1. Zr6TeSe5 [P-62m]: HISS+SOC cell volume per atom 20 Å3/atom
2. CrGe2F6 [P-1], neutral Cr vacancy, 36-atom cell: BEEF-vdW total magnetization of the cell 10 μ_B, maximum local spin moment 3.689 μ_B
3. CuNb2O6 (copper(II) niobate) [P-1], (100) surface plane, 14.6 Å thick film: HSE06 hybrid DFT (remark: not the ground state) CBM depth below vacuum 4.2 eV
4. KNaPtTe2 [Cmc2_1], Sb_Te center (7-fold site), 1/12 substitution: HSE06 hybrid DFT (remark: doubtful) calculated largest E_g near the Fermi energy 0.749 eV
5. PbBi2Po4 [R-3m], sheet, 1 layer: rVV10 conduction-band effective mass 0.05 m_e
6. Cl6MgMnRb [C2]: r²SCAN+rVV10 E_form -1.9 eV atom⁻¹
7. (100) AgK2Se4V surface [Fddd], 5.9 Å thick film: HISS magnetic moment 0.1 Bohr magnetons per atom
8. (001) As2Ni4Yb surface [P4_2/mnm], 5.5 Å thick film: DFT (PBEsol) density of states within about 0.2 eV of the Fermi energy 1.274 states/eV per atom
9. Nb2Ir2In [P4/mbm], (100) surface, 11.5 Å film: HSE06 hybrid DFT density of states within about 0.2 eV of the Fermi energy 0.559 states/eV per atom
10. YScAu2Ga2 [P-3m1], (11-20) surface, 6.6 Å film: r²SCAN+SOC calculated E_g 0.0 eV
11. CoIn5La [P4/mmm], Pd_Co center, 1/4 substitution: r2SCAN meta-GGA substitutional energy -1.7 eV
12. Al4CoNi2Pt [I4/mmm]: vdW-DF-C09 density of states within about 0.4 eV of the Fermi energy 0.533 states/eV per atom, near-E_F spin polarization -6.33 %, maximum local spin moment 0.381 μ_B
13. BaGa3Ni [I4mm]: SevenNet-l3i5 (machine-learned potential) B_0 55 GPa
14. (100) La3PtTe2 surface [I4/mmm], 8.9 Å thick film: DFT (PBEsol) density of states within about 0.2 eV of the Fermi energy 0.915 states/eV per atom
15. Cs2NaVI6 [P-3m1]: HSE06 hybrid DFT maximum local spin moment 2.017 μ_B
16. Ni2Sb2Y [P4/nmm]: HSE06 hybrid DFT density of states within about 0.2 eV of the Fermi energy 0.315 states/eV per atom